According to LAK + Boltzmann transport with a constant mean free path, Pb3 Sr2 [P4/mbm] (at the r2SCAN equilibrium geometry) (remark: the same calculation in r2SCAN missed its lab check) has an apparent carrier density 1/(e·abs(⟨R_H⟩)) at 295 K of 1.44 ×10²² cm⁻³ and a ratio of Hall mobility to mean free path (in nm) at 295 K of 2.02 cm² V⁻¹ s⁻¹.
At the DD-PBE0 on r2SCAN+rVV10 geometries level, perovskite SrHfO3 with 2 Ta for Hf and 1 Sr vacancy in 8 formula units (lowest arrangement found, stress-free, space group P1) (remark: not checked against measurements) shows a calculated bandgap energy of 5.68 eV.
At the r2SCAN level, L12 Ag3In (remark: not checked against measurements) shows a (ħω_p)² of 73.8 eV².
At the transition-state theory on rev-vdW-DF2//r2SCAN+rVV10 level, the reaction N-H* + RuO4 → N* and (RuO4·H)* on NH/TiN(111) (1 ML, adsorbed at the next-layer N sites) (supercell area 0.93 nm², p_gas = 10 Pa) (remark: this method missed its lab check on sticking probabilities; a structure isn't fully relaxed; includes a rearrangement of the surface) shows a base-10 logarithm of the unimolecular rate constant from the adsorbed state in s⁻¹ at 250 °C of 9.2.
At the r2SCAN-D4//ωB97X-D3(BJ) level, the gas-phase dissociation ZnH(OSiMe3) → ZnH + OSiMe3 (remark: not checked against measurements) shows a BDE at 0 K of 4.40 eV.
According to ωB97M-V//ωB97X-D3(BJ), the gas-phase ion-pair formation e⁻ + In(CH2tBu)Cl2 → InCl2⁻ + CH2tBu⁺ (rearranged) + e⁻ (remark: not checked against measurements) has a thermodynamic energy threshold E_thr at 0 K of 5.75 eV.
According to rev-vdW-DF2, H adsorbed on free-standing single-layer GaS (remark: the same atoms are lower as another defect; not checked against measurements) has a zero-charge defect formation energy, H2 gas reservoir of 1.78 eV.
According to r2SCAN, a Zn atom (bonded to 4 O; 2.47 Å from the defect) at an O vacancy (charge +2; the missing O was bonded to 1 In, 1 Ga and 1 Zn; nearest metals In at 2.3 Å, Zn at 2.5 Å, Ga at 2.7 Å, In at 3.4 Å and In at 3.5 Å) in a-InGaZnO (In:Ga:Zn = 1:1:4) (remark: not checked against measurements; a learned potential made the glass; without the cell's charged background, about 0.2 eV higher per unit of positive charge; with the core hole its sign may differ) has an initial-state ΔBE(Zn 1s) vs. the Zn mean in the defect-free film of 0.38 eV and an initial-state Zn 1s core-level binding energy shift relative to the same atom in the defect-free structure of 0.45 eV.
According to transition-state theory with Eckart tunneling on PBE0-D3(BJ)//ωB97X-D3(BJ), the gas-phase conversion of TaBr5 to Ta(NH2NH)Br4 via protonolysis by N2H4 with release of HBr (remark: the same calculation in ωB97M-V missed its lab check on rates; overstated, as the saddle lies below the reactants) has a log₁₀[k_∞(100 °C)/(cm³ molec⁻¹ s⁻¹)] of -11.7, a log₁₀[k_∞(200 °C)/(cm³ molec⁻¹ s⁻¹)] of -12.5, a log₁₀[k_∞(300 °C)/(cm³ molec⁻¹ s⁻¹)] of -13.0 and a log₁₀[k_∞(400 °C)/(cm³ molec⁻¹ s⁻¹)] of -13.4.
At the ωB97X-D3(BJ) level, gaseous SeO2Br2 (name: dibromodioxoselenium) shows a selenium–oxygen distance (centre to ligand) of 1.586 Å, a selenium–bromine distance (centre to ligand) of 2.296 Å, a bromine–selenium–bromine angle of 100 degrees, a ∠Br–Se–O of 108 degrees and an oxygen–selenium–oxygen angle of 122 degrees.
At the r2SCAN+rVV10 level, the reaction MoF6 → MoF5* + F* (dissociative adsorption) on adsorbate-free W(110) (1.13 nm² surface cell) (remark: this method missed its lab check on barriers; a higher saddle may lie on the way; no saddle was found) shows an activation energy from the start of the reaction path of 0.00 eV.
At the ωB97M-V//PBE0-D3(BJ) in PySCF level, the gas-phase reaction CoCl2(NH3) → CoCl2 + NH3 (remark: this method missed its lab check) shows a BDE_298 of 107.2 kJ mol⁻¹.
According to r2SCAN, an O atom (bonded to 1 In and 3 Zn; 2.74 Å from the defect) at interstitial H (charge -1; as H on metal; nearest metals In at 1.9 Å, In at 2.0 Å, Zn at 3.3 Å, Zn at 3.3 Å and Ga at 3.3 Å) in amorphous-phase InGaZnO4 (remark: not checked against measurements; a learned potential made the glass; usually not the lowest form at this charge; without the cell's charged background, about 0.2 eV higher per unit of positive charge; with the core hole its sign may differ) has an initial-state ΔBE(O 1s) vs. the O mean in the defect-free film of -0.36 eV and an initial-state O 1s core-level binding energy shift relative to the same atom in the defect-free structure of -0.27 eV.
According to HSE06, cation-codoped polar orthorhombic HfO2 containing Sc (9.38% of cation sites) and P (9.38% of cation sites) (zero external stress, one Hf26Sc3P3O64 SQS supercell, one domain, index 1 for the long axis and 3 for the polar axis, pointing along P relative to fluorite) (remark: not checked against measurements) has a d31 piezoelectric coefficient of -7.0 pm/V, a d32 piezoelectric coefficient of -2.2 pm/V, a d15 piezoelectric coefficient of -4.3 pm/V and a d24 piezoelectric coefficient of 8.0 pm/V.
At the RPBE//rev-vdW-DF2 level, adsorbed CNH2 on Mo(321) (remark: the same calculation in rev-vdW-DF2 missed its lab check) shows a formation energy w.r.t. CH4(g) + NH3(g) + H2(g) of 1.19 eV.
At the ωB97X-D3(BJ) level, the gas-phase conversion of NbF5 to Nb(NH2NH)F4 via protonolysis by N2H4 with release of HF shows a S(products) − S(reactants) at 298 K and 1 bar of -25.2 J/(mol K) and a ΣZPE(products) − ΣZPE(reactants) of -5.9 kJ mol⁻¹.
According to ωB97X-D3(BJ), gaseous ZrF4(SMe2)⁻ (doublet, in loosely held pieces, anion of: (dimethyl sulfide)tetrafluorozirconium) has a Hirshfeld atomic charge of Zr of 0.65 e, a minimum Hirshfeld charge on a single F atom of -0.33 e, a Hirshfeld charge of the most positive fluorine atom of -0.32 e, a Hirshfeld ρ_s(Zr) of 0.04, a minimum Hirshfeld atomic spin population ρ_s(F) of 0.00 and a highest Hirshfeld spin population among the fluorine atoms of 0.01.
According to ωB97M-V//r2SCAN+rVV10, methyl alcohol adsorbed on a bare (110)-oriented In0.5Ga0.5As substrate (coverage 0.69 × 10¹⁴ cm⁻², molecular state) (remark: the same calculation in r2SCAN+rVV10 missed its lab check; the alloy is an ordered stand-in) has an E_ads (negative for stable adsorption) of -1.02 eV.
According to r2SCAN with semicore states, a Ga atom (bonded to 5 O at 1.82 to 2.29 Å) in amorphous indium-gallium oxide (1:2 In:Ga) (defect-free, melt-quenched sample 1) (remark: such values missed their lab check; a learned potential made the glass) has a gallium-71 quadrupolar coupling C_Q of 15.7 MHz.
According to r2SCAN, a Ga atom (bonded to 4 O; 3.81 Å from the defect) at interstitial H (charge -1; as H on metal; nearest metals Ga at 1.6 Å, Ga at 2.5 Å, Zn at 2.8 Å, Zn at 2.9 Å and Zn at 3.4 Å) in a-InGaZnO (In:Ga:Zn = 1:3:2) (remark: not checked against measurements; a learned potential made the glass; usually not the lowest form at this charge; includes a lasting rearrangement of the glass; without the cell's charged background, about 0.2 eV higher per unit of positive charge; with the core hole its sign may differ) has an initial-state ΔBE(Ga 1s) vs. the Ga mean in the defect-free film of -0.27 eV and an initial-state Ga 1s core-level binding energy shift relative to the same atom in the defect-free structure of -0.02 eV.
According to r2SCAN on HSE06 geometries, a substitutional iron impurity at the hafnium site in HZO [Pc] (polar orthorhombic phase, Hf and Zr in alternate (001) planes, charge -1, spin 5/2, about C1 symmetry, nucleus: Zr with 7 O at 2.02 to 2.29 Å, 3.59 Å from the atom with the most spin) has a site spin magnetisation (Voronoi-cell integration) of 0.009 electrons.
At the ωB97M-V/SMD//B3LYP-D4 level, the aqueous cleavage of the Sb-O bond of Sb(OH)2-OSb(OH)2 (a cluster model of the native oxide of a III-V compound of Sb) by F⁻ (associative attack at 1 molar etchant, with 3 more water molecules included explicitly) (remark: this method missed its lab check; the change with temperature is unreliable) shows an activation free energy at 80 °C (largest rise from the reactants or any earlier minimum) of 79.2 kJ mol⁻¹ and a decadic logarithm of the Eyring–Polanyi rate per bond in s⁻¹ at 80 °C with etchant at 1 mol dm⁻³ of 1.2.
At the r2SCAN on rescaled PBEsol geometries level, a freestanding 0.71 nm (100) film of cobalt aluminide [Pm-3m] (5 atomic layers, Al-terminated on both sides, T = 300 K, transport along [011]) (remark: not checked against measurements) shows a Sharvin conductance per unit width with E_F shifted by -0.2 eV of 6.93 G₀/nm, a Sharvin conductance per unit width with E_F shifted by -0.1 eV of 6.60 G₀/nm, a Sharvin conductance per unit width with E_F shifted by +0.1 eV of 6.86 G₀/nm and a Sharvin conductance per unit width with E_F shifted by +0.2 eV of 7.19 G₀/nm.
At the ωB97X-D3(BJ) level, the gas-phase reaction SiCl(CH3)3 + Si(OH)(NH2)3 → Si(CH3)3(OSi(NH2)3) + HCl (second reactant: a molecular model of a silanol on nitride; surface modeled: silicon nitride) shows a new Si–O bond length in the first product of 1.65 Å, a Mayer bond order of the first product's new silicon–oxygen bond of 1.10, a q_Hirshfeld(Si) at the reaction site in the first product of 0.45 e, a newly formed H–Cl bond distance in product 2 of 1.28 Å and a Mayer bond order (MBO) of the newly formed H–Cl bond in the second product of 0.99.